Simulation summary

Compound; Space group; System; Method; Remark; ΔE_f [eV per atom]
AlCuIrTi; F-43m; -; HSE06; doubtful: it includes the strain energy of another functional's geometry; -0.76
HfPdSi; Pnma; -; PET-OMAD-S (machine-learned potential); -; -1.02
Zr2TiPdTe8; Pm; sheet, 1 layer; optB88-vdW; doubtful: it includes the strain energy of another functional's geometry; -0.57
Ca2MgTeS2; Immm; -; optB88-vdW; -; -1.87
GaKTe2; I-42d; -; r2SCAN; -; -0.81
Fe3Ni2Pt4; C2/m; -; MACE-MPA-0 (machine-learned potential); -; -0.19
Ge4Hf2Ti3; P21/c; -; r2SCAN+SOC; doubtful: it includes the strain energy of another functional's geometry; -0.82
AuInPd; R-3m; -; r2SCAN; -; -0.31